[r2SCAN] (001) CdMg4S5 surface in I-4m2, #119, outermost layer a half-occupied layer of Cd, subsurface S, from the bulk band edges: E_vac − E_VBM = 6.2 eV
[DD-RSH-CAM] GeO6Ta2 in Cc, #9, O vacancy, site 4a at 0.42 0.42 0.08 (remark: further charges may be stable): transition level ε(+2/0) measured from the VBM = 2.72 eV, transition level ε(+2/0) measured down from the CBM = 1.13 eV
[HSE06] (110) As2Cu5O10 surface in P-1, #2, outermost layer CuO, subsurface O, from the bulk band edges: CBM depth below vacuum = 4.5 eV
[r2SCAN+rVV10] (100) InOSr3 surface in Pm-3m, #221, outermost layer SrIn, subsurface Sr2O: electron work function = 2.9 eV
[r2SCAN with HSE06 band edges] Be4SeTe3 in P-4m2, #115, N dopant on a Se site, in the growth that favours it most: formation energy ΔEf with the Fermi level at the center of the bandgap = 1.50 eV
[r2SCAN+U] α-MoNiO4 in C2/m, #12: net magnetization = 0.3 Bohr magnetons per atom
[r2SCAN] (001) EuKNaNbO5 surface in P4/nmm, #129, outermost layer a half-occupied layer of K, subsurface O: on-site magnetic moment μ of the outermost Eu atoms = 6.04 Bohr magnetons
[r2SCAN+rVV10] Ba4AgAu in C2/c: exfoliation energy (E_exf) = 38.1 meV/Å², energy of exfoliation = 200 meV/atom, Fermi-level DOS of the isolated layer = 0.82 per eV per atom, work function of the layer = 2.42 eV, geometric thickness of one layer (without vdW radii) = 6.87 Å
[r2SCAN] theta-Al2O3, complex formed by a Ga dopant on an Al site and a F dopant on an O site: relative energy of the most stable configuration found at 3.14 Å separation (q = +1, closest pair set to zero) = -0.02 eV, relative energy of the most stable configuration found at 3.21 Å separation (q = +1, closest pair set to zero) = -0.03 eV, relative energy of the most stable configuration found at 3.4 Å separation (q = +1, closest pair set to zero) = -0.03 eV, relative energy of the most stable configuration found at 4.14 Å separation (q = +1, closest pair set to zero) = -0.06 eV, relative energy of the most stable configuration found at 4.28 Å separation (q = +1, closest pair set to zero) = -0.05 eV
[HSE06] Ba2FO3Sc in I4mm, #107, O vacancy, site 4b at 0 0.5 0.14 (remark: further charges may be stable): transition level ε(+2/+1) measured from the VBM = 2.87 eV, transition level ε(+2/+1) measured down from the CBM = 2.17 eV, transition level ε(+1/0) measured from the VBM = 3.89 eV, transition level ε(+1/0) measured down from the CBM = 1.15 eV
[r2SCAN] LaBN2 in P-1, (1-10) surface, ending in half a plane of N over B: computed surface gap = 1.53 eV
[HSE06] (110) Al5BO9 surface in Cmc2_1, #36, outermost layer B, subsurface O, from the bulk band edges: E_vac − E_VBM = 9.2 eV